Computed values

With r²SCAN+D3(BJ), we obtain for a two-dimensional crystal of monoclinic Sb4STe5 (Cm) (3-layer stack) (remark: doubtful) an ionization energy of 4.38 eV.
Calculations on monoclinic Hg6SeSTe4 (Cm) with mBEEF yield an E_f of -0.22 eV/atom.
Calculations on a rhombohedral SnGe4S4Te(11-20) slab (R3m) (film 7.8 angstroms in thickness) with DFT-PBEsol yield an ionization energy of 4.85 eV.
Calculations on a S-on-Se substitution (5-fold site) in triclinic BiBaSe3 (P-1) (1 of 18 replaced) with DFT-r2SCAN yield a cell parameter a of 5.847 angstrom, a lattice constant b of 8.084 angstrom, a cell length c of 8.346 angstrom, an average bond length at the dopant site (5 nearest neighbors) of 3.112 angstrom and a relative variation of the volume per atom of -0.847 %.
With DFT-HSE06, we obtain for La substituting for Ba in Ba2SrGa (P4/mmm) (1 in 16) a N(E) within ~0.4 eV of E_F of 0.789 states/eV per atom.
With DFT-PBEsol, we obtain for tetragonal Be2RaP2 (I4/mmm) (remark: without LO-TO splitting) a highest Γ-point phonon frequency of 563 1/cm.
Calculations on triclinic GaSeS (P1) with DFT-r2SCAN yield an E_f of -0.56 eV/atom.
Calculations on an In-on-Mg substitution in tetragonal Cu4La2MgSi3 (P-4m2) (1 of 4 replaced) with HISS yield a N(E) within ~0.4 eV of E_F of 0.290 states/eV per atom.
Calculations on an As-on-P substitution in tetragonal Pd4LaP2 (P42/mnm) (1 of 8 replaced) with PET-OMAD-S (machine-learned potential) yield a ΔE_sub of 0.36 eV.
With DFT (LDA), we obtain for a tetragonal Ru2YGeSi(100) slab (I4mm) (film 6.2 angstroms in thickness) (remark: doubtful: it includes the strain energy of another functional's geometry) a γ_surf of 2.39 J/m².
Calculations on an orthorhombic FeMnB3(001) slab (Cmcm) (film 7.4 angstroms in thickness) with r²SCAN+rVV10 yield a N(E) within ~0.2 eV of E_F of 0.366 states/eV per atom, a spin polarisation in the vicinity of the Fermi level of -41.15 % and a maximum spin magnetic moment on a single atom of 2.903 μ_B.
Calculations on a tetragonal Co2CsP2(100) slab (I4/mmm) (film 5.5 angstroms in thickness) with DFT-HSE06 (remark: doubtful) yield a N(E) within ~0.2 eV of E_F of 0.681 states/eV per atom.
With DFT-r2SCAN, we obtain for monoclinic Ga2RuMg (P21/c) a N(E) within ~0.4 eV of E_F of 0.380 states/eV per atom.
Calculations on a Ru-on-Ga substitution in orthorhombic Al2GaInP4 (Pmm2) (1 of 4 replaced) with GAM yield a total spin moment m_s of the cell of 0.998 μ_B and a maximum spin magnetic moment on a single atom of 0.485 μ_B.
Calculations on a neutral Zr vacancy (next to 4 Ag and 8 Zr) in HfZr4Ag (P4/mmm) (24-atom cell) with DFT-PBEsol yield a N(E) within ~0.4 eV of E_F of 1.141 states/eV per atom.
Calculations on orthorhombic InScYN3 (Pmmn) with DFT (LDA) (remark: doubtful: it includes the strain energy of another functional's geometry) yield an E_f of -1.48 eV/atom.
With DFT-PBEsol, we obtain for an orthorhombic AlInAsSb(100) slab (Pmn21) (film 19.5 angstroms in thickness) an ionization energy of 4.88 eV.
With DFT-PBEsol, we obtain for an Y-on-La substitution in orthorhombic HfLa2O5 (Cmcm) (1 of 8 replaced) a ΔE_sub of -0.35 eV.
With DFT-HSE06, we obtain for a neutral Ca-on-Ba antisite defect in tetragonal BiCuCaBaO5 (P4mm) (36-atom cell, chemical potentials of the pure elements) (remark: doubtful: it includes the strain energy of another functional's geometry) an energy of formation of 0.29 eV.
Calculations on a double perovskite RhZnLa2O6(010) slab (film 5.7 angstroms in thickness) with DFT-HSE06 yield a calculated electronic band gap of 1.71 eV.
With DFT-PBEsol, we obtain for Ti4Co3Pd (C2/m) a net magnetization of 0.17 μ_B/atom.
With r²SCAN+D3(BJ), we obtain for an Ir-on-In substitution (6-fold site) in rhombohedral In3Se4 (R-3m) (1 of 12 replaced) a cell parameter a of 3.978 angstrom, a cell length c of 37.88 angstrom, an average bond length at the dopant site (6 nearest neighbors) of 2.530 angstrom and a relative variation of the volume per atom of -1.916 %.
With DFT-r2SCAN, we obtain for a monoclinic GaZnFe4(100) slab (C2/m) (film 7.0 angstroms in thickness) (remark: doubtful: the cells may differ in a second way, such as a distortion that only some of them made, so their differences needn't come from the stated change) a net magnetization of 1.70 μ_B/atom.
Calculations on monoclinic Ca4Mg2As2BiSb (Cm) with DFT (LDA) (remark: doubtful: it includes the strain energy of another functional's geometry) yield an E_f of -1.01 eV/atom.
Calculations on a Sr-on-Ca substitution in tetragonal CaBaTe4 (P4/nbm) (1 of 8 replaced) with r²SCAN+rVV10 yield a calculated largest E_g near the Fermi energy of 0.521 eV and a calculated HOMO-LUMO gap of 0.521 eV.
With DFT-PBEsol, we obtain for the (110) surface of Rh4CoAl5 (P4/mmm) (8.3 Å film) a workfunction of 4.94 eV.
Calculations on Y2C electride (R-3m) with DFT-r2SCAN (remark: doubtful: the average over energy may be far from the value at the Fermi level itself, and can even change the other way) yield a N(E) within ~0.2 eV of E_F of 0.772 states/eV per atom.
With PET-OMat-S (machine-learned potential), we obtain for trigonal SnVGe (P3212) a bulk modulus B_0 of 121 GPa.
With DFT-PBEsol, we obtain for rhombohedral Nb4Ta3C7 (R-3m) an elastic stiffness constant C33 of 573.8 GPa, an elastic stiffness constant C44 of 266.5 GPa and a Poisson's ratio (Hill) of 0.220.
Calculations on a rhombohedral Ta4C2N(11-20) slab (R-3m) (film 6.2 angstroms in thickness) with DFT-r2SCAN yield a mean nearest-neighbour distance of 2.109 angstrom, a film thickness (nucleus to nucleus) of 4.684 angstrom and a minimum distance between any two atoms of 2.074 angstrom.
With mTASK, we obtain for a Si-on-P substitution in ε-VPO5 (Cc) (1 of 4 replaced) a calculated largest E_g near the Fermi energy of 2.433 eV and a calculated HOMO-LUMO gap of 0.000 eV.
Calculations on a neutral S-on-Se antisite defect (site 4 of 5) in trigonal Zn4Be2SSe5 (P3m1) (48-atom cell, chemical potentials of the pure elements) with r²SCAN+rVV10 yield an energy of formation of -0.54 eV.